Calculated properties

Crystal & Symmetry & System & Functional & Remark & Surface energy relative to the bulk and H2 molecules [J/m²] \\
\hline
Si-I (111) & - & hydrogen-terminated film, 19.0 Å thick & PBE & - & 0.110 \\
SnGe (tin germanide) & R$\bar{3}$m, no. 166 & (11$\bar{2}$0)-oriented surface, hydrogen-terminated film, 8.6 Å thick & PET-OMat-S (machine-learned potential) & - & 0.210 \\
SiSn (100) & Imm2, no. 44 & hydrogen-terminated film, 6.3 Å thick & revPBE+D3(BJ) & doubtful: it includes the strain energy of another functional's geometry & 0.478 \\
SiGe$_{3}$ (11$\bar{2}$0) & P3m1, no. 156 & hydrogen-terminated film, 8.0 Å thick & PBE & - & 0.290 \\
alpha-Sn (110) & Fd$\bar{3}$m, no. 227 & hydrogen-terminated film, 18.8 Å thick & WC & - & 0.398 \\
SnSiGe$_{2}$ (11$\bar{2}$0) & R3m, no. 160 & hydrogen-terminated film, 4.2 Å thick & LDA & doubtful: it includes the strain energy of another functional's geometry & 0.114 \\
4H-Ge (0001) & - & hydrogen-terminated film, 20.0 Å thick & optB88-vdW & doubtful: it includes the strain energy of another functional's geometry & 0.412 \\
zinc-blende SiGe & F-43m & (110) surface, 17.8 Å film, hydrogen-capped & LDA & - & 0.195 \\
Sn$_{2}$SiGe$_{3}$ (11$\bar{2}$0) & P3m1, no. 156 & hydrogen-terminated film, 6.4 Å thick & PBE & - & 0.289 \\
zinc-blende SiC (110) & - & hydrogen-terminated film, 7.7 Å thick & PBE & - & -0.110 \\
Ge$_{2}$Si$_{3}$ (001) & C2/m, no. 12 & hydrogen-terminated film, 10.6 Å thick & LDA & doubtful: it includes the strain energy of another functional's geometry & 0.090 \\
Ge2Si & C2/m & (100) surface, 5.9 Å film, hydrogen-capped & PBE & doubtful: it includes the strain energy of another functional's geometry & 0.257 \\